First-principles data

compound; symmetry; case; functional; remark; result
α-cristobalite SiO2(101) with OSiMe3 and OH coverages of 2.4 and 2.4 nm⁻²; -; "C atom (in a molecule with no bond to the surface; bonded to O and 2 C; one of 2 alike) of intact adsorbed acetylacetone (enol), θ = 0.61 nm⁻²"; PBEsol ΔSCF on r2SCAN+rVV10 geometries; "not checked against measurements; one of several forms of this termination; at best metastable, as a reacted form is lower"; core-level C 1s binding-energy shift (relative to C bonded to O and 2 C in gaseous Hacac, 1.25, 1.43 and 1.50 Å from its heavy neighbours) -0.51 eV
hydrogenated amorphous silicon carbonitride (SiCN:H) with 21% H (modelled as Si46N32C26H28); -; one H2 molecule, at one cell's lowest site, centred 2.15 Å from the nearest atom of the undisturbed glass, closest contact H to H 2.15 Å; r2SCAN+rVV10; "not checked against measurements; the glass is a bond-switching model; for the intact gas, which may also react with the glass"; "solution energy (from the free gas, negative if bound) -0.14 eV; zero-point correction to the solution energy 0.09 eV"
amorphous multicomponent oxide with In, Ga and Zn cations in a mole ratio of 1:1:2; -; "O atom (bonded to 1 In, 1 Ga and 1 Zn; 2.66 Å from the defect) at an O vacancy holding one H (charge -1; as H on metal; the missing O was bonded to 2 In and 2 Zn; nearest metals In at 1.7 Å, Zn at 1.9 Å, Zn at 2.0 Å, Zn at 2.6 Å and Zn at 3.3 Å)"; LAK on r2SCAN geometries; "such values missed their lab check; a learned potential made the glass; it may ionize in a larger cell; metals trap two of the electrons, and in HSE06 such forms are almost never as stable as charge +1; includes a lasting rearrangement of the glass"; quadrupole coupling C_Q of ¹⁷O 4.53 MHz
oxidation by aqueous HO2⁻ of the Si-Si bond at a (100)-like SiF2-Si edge site of the H-terminated Si10 cage model of silicon; -; reactants plus 3 explicit H2O, etchant conc. 1 M, multistep oxidative route; LC-ωPBE-D3(BJ)/SMD//B3LYP-D4; this method missed its lab check; "Gibbs energy of the reactant complex relative to the separated reactants (25 °C) 30.6 kJ/mol; Gibbs energy of the intermediate relative to the separated reactants (adduct, 25 °C) -38.0 kJ/mol; Gibbs energy of the second transition state relative to the separated reactants (Si-O forms, Si-Si breaks, O-O breaks and H transfer, 25 °C) 4.7 kJ/mol; Gibbs energy of the product complex relative to the separated reactants (25 °C) -560.7 kJ/mol"
H-passivated Si(100)-2×1 with each dimer atom bonded to one H; -; reaction Si-H* + SnCl4 → Si-Cl* + SnHCl3, 1.18 nm² supercell; rev-vdW-DF2//r2SCAN+rVV10; r2SCAN+rVV10 missed its lab check on barriers; "activation barrier (from the adsorbed state) 0.89 eV; transition-state energy (relative to the separated reactants) 0.53 eV"
[Co(C3H4N2)(H2O)5]3+ (solvent: water); -; "octahedral, quintet, ligand bound by 1 ring N, protonated at ring N; ligand, in any protonation state: imidazole"; B3LYP-D4/C-PCM with no outer waters; "a ligand is largely a radical, so the oxidation state is only formal; a species may have a lower form"; "O-H bond length of the most positive H 0.971 Å; zero-point energy 511.2 kJ/mol; coordination number of Co 6"
gas-phase reaction BiEt3 + H2O → BiEt2(OH) + C2H6; -; -; CCSD(T)//PBE0-D3(BJ); "not checked against measurements; the barrier from the reactants' complex may be much higher"; activation enthalpy at 298 K (one step, from separated reactants) 169.1 kJ/mol
AlN(0001) with every outermost Al atom capped, 75% by NH2 and 25% by NH3; -; reaction N-H* + Mo(NtBu)2(NMe2)2 → N-Mo(NtBu)(NHtBu)(NMe2)2* (Mo(NtBu)2(NMe2)2 = bis(tert-butylimido)bis(dimethylamido)molybdenum), 1.00 nm² supercell, gas pressure 10 Pa; transition-state theory on ωB97M-V//r2SCAN+rVV10; "r2SCAN+rVV10 missed its lab check on sticking probabilities; a lower path may exist; crowded by its periodic images; the polar slab has an unscreened field; the product can fall back, so it assumes a further step that takes 1 s; the saddle may be that of another motion; with estimated vibrations"; "log10 of the net rate per site in s⁻¹, ignoring competing reactions (150 °C) -27.3; log10 of the net rate per site in s⁻¹, ignoring competing reactions (250 °C) -25.8; log10 of the net rate per site in s⁻¹, ignoring competing reactions (350 °C) -24.7; log10 of the net rate per site in s⁻¹, ignoring competing reactions (450 °C) -23.9"
Mg-doped wurtzite ZnO with Mg on 33.3% of cation sites; -; (0001) layer, -2% biaxial strain, one quasi-random Zn32Mg16O48 structure, lowest polarization-inversion path found with no constraint on the path, 48 formula units; HSE06 on r2SCAN+rVV10 geometries; -; calculated band gap (at the transition state) 3.30 eV
clean Ru(0001) surface; -; "reaction RuCp2 → C10H9Ru* + H* (by C-H scission; RuCp2 = bis(cyclopentadienyl)ruthenium) at a full inhibitor layer of butylphosphonic acid (bound by BuPO3H2 → PC4H10O3* + ½ H2; 5.7 per nm²), less one molecule per cell,, 1.57 nm² supercell, gas pressure 10 Pa"; transition-state theory on optB88-vdW//r2SCAN+rVV10; "not checked against measurements; an unconfirmed saddle; assumes that the H is carried off; the reference layer relaxed to a lower form; the top may be a constrained point on the way into the layer; with estimated vibrations"; "log10 of the net rate per site in s⁻¹, ignoring competing reactions (150 °C) -14.8; log10 of the net rate per site in s⁻¹, ignoring competing reactions (250 °C) -12.1; log10 of the net rate per site in s⁻¹, ignoring competing reactions (350 °C) -10.2"
InAl7N8; Cm; C on In's site, an ordered alloy, with chemical potentials relative to the elements of 0 eV for C and 0 eV for In; r2SCAN with HSE06 band edges; not checked against measurements; "formation energy with Fermi level at valence band top (charge +1) 0.45 eV; formation energy with Fermi level at valence band top (charge 0) 4.25 eV; formation energy with Fermi level at valence band top (charge -1) 8.23 eV; formation energy with Fermi level in mid gap 2.72 eV"
SiCl4 adsorbate on bixbyite Y2O3(111) bearing 3.1 bridging F per nm² from fluorination; -; intact molecule, surface coverage 0.52 nm^-2; ωB97M-V//r2SCAN+rVV10; "not checked against measurements; at best metastable, as a reacted form is lower in r2SCAN+rVV10"; adsorption energy (negative if bound) -1.79 eV
amorphous Al2O3 with 7.2 OH/nm²; -; "reaction MeSH → SMe* + H* (by S-H scission; MeSH = methanethiol), 1.11 nm² supercell, gas pressure 10 Pa"; transition-state theory on HSE06-D3(BJ)//r2SCAN+rVV10; "r2SCAN+rVV10 missed its lab check on sticking probabilities; one patch of a glass that a learned potential made; the slab has a lower form; with estimated vibrations"; log10 of the rate constant of the reaction from the adsorbed state in s⁻¹ (250 °C) 6.1
wurtzite GaN; P63mc; F on N's site, charge +2, no free-carrier scattering, 1e20 defects/cm³, averaged over directions; PBEsol (partly with r2SCAN force constants) + T-matrix and Boltzmann transport; "the same calculation in r2SCAN missed its lab check on dopants that give free carriers; the defect's scattering is probably a little low"; "lattice thermal conductivity at 300 K (free paths limited by boundaries to 20 nm) 15.2 W/(m K); lattice thermal conductivity at 300 K (free paths limited by boundaries to 100 nm) 31.1 W/(m K); lattice thermal conductivity at 300 K (free paths limited by boundaries to 1000 nm) 59.0 W/(m K)"
an O vacancy near the interface of amorphous HfO2 on amorphous Al2O3; -; 0.5 Å into the amorphous HfO2 from interface 2, at a site bonded to 1 Al + 3 Hf, Fermi level at the VBM of amorphous HfO2, against O2 molecules; DFT-r2SCAN; "one site in one model; not converged with the cell's size; a lower structure may be missing; not checked against measurements"; formation energy (charge +2) 0.10 eV
MgCp2 adsorbed on θ-TaN(0001), with a full layer of NH in the places of the next N; -; intact molecule, surface coverage 1.12 nm^-2; r2SCAN+rVV10; an idealized termination; "net Bader charge on the adsorbate 0.00 e; work function change on adsorption 0.04 eV"
the gas-phase dissociative electron attachment e⁻ + Ga(OEt)3 → Ga(OEt)2⁻ + OEt; -; -; r2SCAN-D4//ωB97X-D3(BJ); "not checked against measurements; a structure keeps a stray imaginary mode"; thermochemical threshold energy at 0 K 1.31 eV
the gas-phase ion-pair formation e⁻ + SiH3Cl → SiH2Cl⁺ + H⁻ + e⁻; -; -; B2GP-PLYP-D3(BJ)//ωB97X-D3(BJ); not checked against measurements; thermochemical threshold energy at 0 K 11.12 eV
the gas-phase reaction NbF5(PH3) → NbF5 + PH3; -; -; r2SCAN-D4//PBE0-D3(BJ); not checked against measurements; bond dissociation enthalpy at 298 K 47.0 kJ/mol
W; Im-3m; jump of one solute Ir atom into a neighboring W vacancy, 2.74 Å jump with fractional vector 0.5, 0.5, 0.5; r2SCAN + a wind-force scattering model; "this method missed its lab check; its sign is often wrong in transition metals"; electron-wind coefficient K, the wind's effective charge times the resistivity (negative if pushed along the electron flow) (current along the jump) -455 μΩ cm
tetragonal P42/nmc ZrO2 with Gd and Nb substituting 6.25% and 6.25% of the cations, respectively; -; cell and ions relaxed to zero stress, single Zr28Gd2Nb2O64 SQS cell; r2SCAN+rVV10; not checked against measurements; "shortest edge of the pseudocubic cell 5.094 Å; middle edge of the pseudocubic cell 5.111 Å; longest edge of the pseudocubic cell 5.207 Å"
gaseous HfCp2(OH)2⁻; -; doublet, anion of: bis(cyclopentadienyl)dihydroxohafnium; ωB97X-D3(BJ); "more diffuse functions might bind the anion more; the ion is at best metastable"; zero-point energy 5.250 eV
Y-doped wurtzite Al0.67Sc0.33N with Y on 8.33% of cation sites; -; (0001) thin film under +1% biaxial strain, one quasirandom Al28Sc16Y4N48 supercell; r2SCAN+rVV10; this method missed its lab check; "optical permittivity perpendicular to c 5.23; optical permittivity along c 5.44"
reaction CH3C* → CH3* + C* on Si-terminated TiSi(210) (axes b < c < a); -; -; harmonic transition-state theory on optB88-vdW//rev-vdW-DF2; the same calculation in rev-vdW-DF2 missed its lab check on barriers; "log10 of the forward rate constant in s⁻¹ (200 °C) -7.2; log10 of the forward rate constant in s⁻¹ (300 °C) -3.5; log10 of the forward rate constant in s⁻¹ (400 °C) -0.9"
amorphous ternary oxide containing indium and zinc in a mole ratio of 1 to 3; -; "Zn atom (bonded to 4 O; 3.46 Å from the defect) at interstitial H (charge -1; as a hydroxyl; nearest metals Zn at 2.4 Å, Zn at 2.4 Å, In at 2.5 Å, In at 2.6 Å and Zn at 3.4 Å)"; HSE06 on r2SCAN geometries; "such values missed their lab check; a learned potential made the glass; it may ionize in a larger cell; metals trap two of the electrons, and in HSE06 such forms are almost never as stable as charge +1"; quadrupole coupling C_Q of ⁶⁷Zn 27.8 MHz
B-tantalum(V) oxide; C2/c; molybdenum at an interstitial site (Mo_i); DD-RSH-CAM; "a lower state may be missing; this method missed its lab check on levels"; emission width at 300 K (electron capture at charge +5) 0.74 eV
gas-phase dissociative ionization e⁻ + CF3CH=CHCF3 → CF3CHCH + CF3⁺ + 2 e⁻; -; parent molecule: (E)-1,1,1,4,4,4-hexafluoro-2-butene; PBE0-D3(BJ)//ωB97X-D3(BJ); -; thermochemical threshold energy at 0 K 13.57 eV
Ge(100)-(2×1), with one H on each dimer atom; -; inhibitor layer of (dimethylamino)trimethylsilane (bound by SiMe3(NMe2) + H* → SiC3H9* + C2H7N), 1.28 nm² cell; r2SCAN+rVV10; "this method missed its lab check on layers' densities and losses; the full layer is unfavourable at 200 °C and 100 Pa; this layer may not form"; "reaction energy per added molecule (from 2.3 to 3.1 per nm²) 0.36 eV; reaction energy per added molecule (from 3.1 to 3.9 per nm²) 2.55 eV"
reactant complex of the gas-phase protolysis Pt(acac)2 + HCl → Pt(acac)Cl + Hacac; -; "singlet; Hacac: acetylacetone (enol), acac: acetylacetonate"; PW6B95-D3(BJ)//ωB97X-D3(BJ); not checked against measurements; enthalpy at 298 K relative to the separated reactants -27.9 kJ/mol
Ni(tmeda)Cl2 adsorbed on Ni-terminated δ-Ni2Si(100) (axes b < a < c); -; tmeda: tetramethylethylenediamine; rev-vdW-DF2; -; "zero-point energy change on adsorption 0.01 eV; net Bader charge on the adsorbate 0.00 e; work function change on adsorption (one adsorbate per 1.57 nm²) -1.60 eV; highest harmonic wavenumber of the adsorbate 3068 cm-1"
iridium; Fm-3m; H in an interstitial site at the coherent twin boundary with (111) twin plane; DFT-r2SCAN; -; "Bader charge of H (on the lowest site in the fault) -0.04 e; distance from H to its nearest atom (on the lowest site in the fault) 1.947 Å; Bader charge of H (far from the fault) -0.02 e; distance from H to its nearest atom (far from the fault) 1.952 Å; relaxation volume (far from the fault) 2.6 Å³"
CH3CH(CH3)CH(CH3)CH3 adsorption on Ru/Si-terminated CsCl-type RuSi(110); -; -; optB88-vdW//rev-vdW-DF2; the same calculation in rev-vdW-DF2 missed its lab check on binding energies; "harmonic free energy of adsorption at 10 Pa (200 °C) 0.50 eV; harmonic free energy of adsorption at 10 Pa (300 °C) 0.75 eV; harmonic free energy of adsorption at 10 Pa (400 °C) 1.00 eV"